Simulation summary

With AM05, we obtain for scheelite RbReO$_4$(001) (d$_{slab}$ = 9.7 Å) a surface energy γ of 0.12 J/m^2. Calculations on Pt$_3$Pd$_2$Ga(010) (C2/m, No. 12) (d$_{slab}$ = 4.2 Å) with r2SCAN yield a surface energy γ of 1.81 J/m^2. With PBEsol, we obtain for P incorporated on the O sublattice in Sc$_3$InO (R-3m, No. 166) (1/7 substitution) a substitution energy of 4.18 eV. Calculations on SrPbGeSe$_4$ (Ama2, No. 40) with r2SCAN yield a ρ of 5.545 g/cc, a ⟨d$_{NN}$⟩ of 2.547 Å, a cell parameter a of 10.48 Å, a lattice parameter b of 10.47 Å, a lattice parameter c of 7.462 Å and an average distance between Sr and its 8 nearest neighbours of 3.278 Å. Calculations on neutral Se on the Te site (next to 3 Pt) in ZrPt$_2$Se$_4$Te$_2$ (P3m1, No. 156) (periodic cell with 36 atoms) with HSE06+D3(BJ) yield a DOS within ~0.4 eV of E$_F$ of 0.122 states/eV per atom. Calculations on Au$_2$Ag$_3$Cu$_2$(110) (Cmmm, No. 65) (d$_{slab}$ = 12.0 Å) with HSE06 yield a calculated energy band gap of 0.00 eV. Calculations on Sr$_4$MgZnSbAs$_3$ (Cm, No. 8) with PBEsol yield an orientationally averaged effective hole mass (harmonic average) of 0.273 m_0 and a formation energy referenced to the Cm phases of Sr$_4$MgZnSb$_4$ and Sr$_4$MgZnAs$_4$ of 6.543 meV per atom. Calculations on RuCo$_4$Ni(010) (Amm2, No. 38) (d$_{slab}$ = 6.3 Å) with r2SCAN (remark: doubtful) yield a surface energy γ of 2.42 J/m^2. Calculations on InAl$_3$P$_2$As$_2$(010) (Cm, No. 8) (d$_{slab}$ = 8.0 Å) with HSE06 yield a ⟨d$_{NN}$⟩ of 2.386 Å, a distance between the top and bottom atomic planes of the slab of 6.572 Å and a minimum distance between any two atoms of 2.317 Å. Calculations on the neutral Cd self-interstitial in aluminate sodalite Cd$_4$Al$_6$O$_{12}$Te (46-atom simulation cell, with respect to the elemental phases) with r²SCAN+rVV10 yield a defect formation enthalpy ΔH$_f$ of 2.17 eV. Calculations on SrYAgSe$_3$(001) (P2$_1$/m, No. 11) (d$_{slab}$ = 8.9 Å) with HSE06 yield a valence band maximum below the vacuum level of 5.64 eV. With r2SCAN, we obtain for Ti incorporated on the Ta sublattice in K$_4$Ta$_3$BiO$_{12}$ (Im-3m, No. 229) (1/6 substitution) (remark: doubtful) a M$_{tot}$ per cell of 0.332 Bohr magnetons and a largest single-site spin moment (m$_{max}$) of 0.027 Bohr magnetons.